{"formula": "In-Ga-Zn oxide (amorphous, 3:2:1 metal atomic ratio)", "case": "O atom (bonded to 2 Ga and 1 Zn; 3.01 Å from the defect) at an O vacancy (charge +2; the missing O was bonded to 1 In, 1 Ga and 2 Zn; nearest metals In at 2.2 Å, Zn at 2.3 Å, Ga at 2.5 Å, Zn at 2.6 Å and In at 3.6 Å)", "xc": "r2SCAN", "remark": "such values missed their lab check; a learned potential made the glass; includes a lasting rearrangement of the glass", "oxygen-17 quadrupolar coupling C_Q [MHz]": 6.11, "quadrupolar asymmetry parameter η_Q": 0.18}
{"formula": "OH-terminated β-Ga2O3(010) with 5.8 terminal and 5.8 bridging hydroxyls per nm²", "case": "Hf atom (in C11H25HfN3; bonded to 3 N and 5 C, and to O of the surface) of reacted HfCp(NMe2)3 (turned into C11H25HfN3 (with H2 from the slab, on O)), surface concentration Γ = 0.73 nm⁻²", "xc": "r2SCAN ΔSCF on r2SCAN+rVV10 geometries", "remark": "its lab check passed, but had no case like this; its calibration, in a metal, may not carry over; other products may be lower; less sure for a transition metal in a compound", "Hf 4f7/2 binding energy (referenced to the vacuum level of the adsorbate-free surface, calibrated to one measured line) [eV]": 21.17}